Computed values

With PBEsol0, we obtain for BaSrScNbO6 (space group P4/nmm) (remark: doubtful: it includes the strain energy of another functional's geometry) a mixing energy relative to Ba₂ScNbO₆ and Sr₂ScNbO₆ in the P4/mmm structure of 4.142 meV/atom.